Simulation summary

With r2SCAN+rVV10, we obtain for the band of the O-H stretch of OH bonded to Si (2 modes per cell) at the reacting site before the step O-H* + SiMe2(NMe2)2 → O-SiMe(NMe2)2* + CH4 on hydroxylated (101) face of α-cristobalite SiO2 with 4.9 OH nm⁻² present as single silanols (1.6 nm² surface cell) a bond length averaged over the stretching bonds of 0.964 angstrom and a longitudinal Cartesian force constant between the bonded atoms of 48.9 eV/Å².
Calculations on an O atom (bonded to 3 In and 1 Ga; 3.98 Å from the defect) at interstitial H (charge -1; as a hydroxyl; nearest metals In at 2.6 Å, Ga at 2.6 Å, In at 2.8 Å, In at 2.8 Å and In at 3.1 Å) in amorphous oxide of In and Ga in the atomic ratio 3:1 with LAK on r2SCAN geometries (remark: such values missed their lab check; a learned potential made the glass; it may ionize in a larger cell; metals trap two of the electrons, and in HSE06 such forms are almost never as stable as charge +1; includes a lasting rearrangement of the glass) yield an oxygen-17 quadrupolar coupling C_Q of 3.63 MHz.